crystal, symmetry, system, functional, result
(100) orthorhombic BaSiSe2S surface, Pnma, -, DFT (r2SCAN), surface energy γ 0.4 J m-2
rhombohedral Ta4Ir4Sr7KO24, R3, neutral O vacancy (VO), DFT (r2SCAN), vacancy-induced Δμ_tot 1.1 μB